Calculated properties

| compound | space group | case | measured | theory | result |
|---|---|---|---|---|---|
| MoS2 | - | sheet, +2% biaxial strain in its plane | - | DFT-PBEsol | IP 5.89 eV |
| CdCsO6P3 | R3, No. 146 | - | - | MACE-MPA-0+D3(BJ) (machine-learned potential) | single-crystal elastic constant C44 20.99 GPa; Poisson's ratio νH in the Hill approximation 0.310; polycrystalline longitudinal sound velocity 3.780 km s⁻¹; speed of sound (shear waves, polycrystal) 1.984 km s⁻¹; Debye temperature derived from elastic moduli 254.1 K |
| LaTe | Pm-3m | - | LaTe (Fm-3m): formation enthalpy -279.2 kJ/mol (298 K, Knudsen effusion mass spectrometry) | DFT-r2SCAN | ΔEf -1.68 eV/atom |
| MgO6Sn5 | P4mm, No. 99 | +1.6% (001) biaxial strain, out-of-plane dimension fixed | - | r2SCAN+D3(BJ) | ⟨dNN⟩ 2.172 Å; distance from oxygen to the closest atom in its first coordination shell 1.981 Å; longest O bond length in the first coordination shell 2.261 Å |